Calculated properties

IrSnCrO6 (P42nm, No. 102) | HSE06 | calculated band gap E_g: 1.17 eV